Computed values

PET-OMat-S (machine-learned potential) predicts that rhombohedral KZrTe2 [R3m] has a compression modulus of 33 GPa.
r2SCAN gives BaLa4Y4 [I4/mmm] (on the lattice of BaEu4Y4) a compression modulus of 22 GPa.
rVV10 gives tetragonal Nb5O2 [I4/mmm] a compression modulus of 202 GPa.
PBEsol predicts that orthorhombic ordered ZrGa0.75Al0.25 [Pmm2] has a compression modulus of 120 GPa.
PBEsol predicts that monoclinic IrInS4 [P2/m] has a compression modulus of 73 GPa.
MACE-MPA-0 (machine-learned potential) predicts that YLuFe2In4 [Amm2] has a compression modulus of 71 GPa.
PBEsol predicts that RuIrNi2Cu8 [I4/mmm] has a compression modulus of 205 GPa.
rVV10 predicts that triclinic C6H11NS5 [P1] has a compression modulus of 13 GPa.
MACE-MPA-0 (machine-learned potential) predicts that trigonal V4Si2CN [P-3m1] has a compression modulus of 152 GPa.
PET-OMat-S (machine-learned potential) gives Pt5CoAl4 [P4/mmm] a compression modulus of 187 GPa.
PET-OMat-S (machine-learned potential) gives rhombohedral Cs3Rb2CuSbAs [R3m] a compression modulus of 14 GPa.
PBEsol predicts that trigonal ordered In0.5Al0.5P0.5As0.5 [P3m1] has a compression modulus of 69 GPa.